HfF4(100) slab with one more HfF4 unit, reaction Hf(CH3)2* + F* + CH4(g) → Hf(CH3)3* + HF(g) at the added Hf atom (originally bonded to 6 F), 1.52 nm² cell; ωB97M-V//r2SCAN+rVV10 (remark: not checked against measurements); ΔE_uptake of the ligand 2.77 eV
HfF4 (amorphous), reaction Hf* + F* + Si(CH3)3(OCH3)(g) → Hf(OCH3)* + SiF(CH3)3(g) at a top Hf atom (originally bonded to 6 F), 1.39 nm² cell; ωB97M-V//r2SCAN+rVV10 (remark: not checked against measurements; one site of one small amorphous model); ΔE_uptake of the ligand -0.51 eV
InF3 (01-12), reaction In(NMe2)2* + F* + HNMe2(g) → In(NMe2)3* + HF(g) at a top In atom (originally bonded to 6 F), 1.17 nm² cell; r2SCAN+rVV10 (remark: not checked against measurements; a state may be metastable); ΔE_uptake of the ligand 0.98 eV
β-ZrF4(-111), reaction ZrCl* + F* + HCl(g) → ZrCl2* + HF(g) at a top Zr atom (originally bonded to 6 F), 1.80 nm² cell; rev-vdW-DF2//r2SCAN+rVV10 (remark: not checked against measurements); ΔE_uptake of the ligand 0.52 eV
β-phase Si3N4(0001) with surface densities of 6.0 nm⁻² for fluorine and 6.0 nm⁻² for NH, reaction Si* + F* + CH3OH(g) → Si(OCH3)* + HF(g) at a top Si atom (originally bonded to 3 N and 1 F), 1.50 nm² cell; r2SCAN+rVV10 (remark: not checked against measurements); ΔE_uptake of the ligand 0.40 eV
fluorinated α-Al2O3(0001), with 10.2 F per nm², reaction AlBr* + F* + SiBr4(g) → AlBr2* + SiFBr3(g) at a top Al atom (originally bonded to 3 F and 3 O), in a rebuilt form of the surface, 1.37 nm² cell; rev-vdW-DF2//r2SCAN+rVV10 (remark: not checked against measurements; the starting site has a lower form; the surface has many rebuilt forms, and lower ones may exist); ΔE_uptake of the ligand -0.15 eV
bare bixbyite Sc2O3(111), reaction Sc(HCOO)2* + HCOOH(g) → Sc(HCOO)3* + H* (on O) at a top Sc atom (originally bonded to 5 O), 1.67 nm² cell; r2SCAN+rVV10 (remark: not checked against measurements; a state may be metastable; the last uptake includes an O atom's return to its site); ΔE_uptake of the ligand -1.74 eV
HfO2(-111) (monoclinic, fluorinated surface, 18.3 F/nm²), reaction Hf* + F* + NH3(g) → Hf(NH2)* + HF(g) at a top Hf atom (originally bonded to already come out onto the surface, 6.3 Å from its site, and has 6 F), in a rebuilt form of the surface, 1.31 nm² cell; r2SCAN+rVV10 (remark: not checked against measurements; the surface has many rebuilt forms, and lower ones may exist; the surface is metastable, as it has a lower form); ΔE_uptake of the ligand 0.91 eV
amorphous SiO2 with 4.1 F per nm², reaction Si* + F* + C2H6(g) → Si(C2H5)* + HF(g) at a top Si atom (originally bonded to 3 O and 1 F), 1.45 nm² cell; r2SCAN+rVV10 (remark: not checked against measurements; one patch of a glass that a learned potential made); ΔE_uptake of the ligand 1.48 eV
fluorinated (010)-oriented beta-phase Ga2O3, fluorine areal density 11.6×10¹⁴ cm⁻², reaction Ga* + NMe3(g) → Ga(NMe3)* at a top Ga atom (originally bonded to 3 F and 2 O), 1.37 nm² cell; rev-vdW-DF2//r2SCAN+rVV10 (remark: not checked against measurements; the surface is metastable, as it has a lower form); ΔE_uptake of the ligand -1.66 eV
NiCl2(10-14), reaction Ni(CNCH3)* + CNCH3(g) → Ni(CNCH3)2* at a top Ni atom (originally bonded to 5 Cl), 1.44 nm² cell; HSE06-D3(BJ)//r2SCAN+rVV10 (remark: not checked against measurements); ΔE_uptake of the ligand -0.65 eV
LaF3 (0001), reaction La* + N2H4(g) → La(N2H4)* at a top La atom (originally bonded to 9 F), 1.33 nm² cell; r2SCAN+rVV10 (remark: not checked against measurements); ΔE_uptake of the ligand -1.09 eV